compound	space group	method	rigidity modulus [GPa]	modulus of elasticity in tension [GPa]
YTi2Ga4	I4/mmm	r2SCAN+rVV10	64	160